DFT results

KH2PO4 (Fdd2), neutral H vacancy, H-rich
functional: r²SCAN
formation energy without structural relaxation: 3.12 eV
total moment difference (final − initial): 1 Bohr magnetons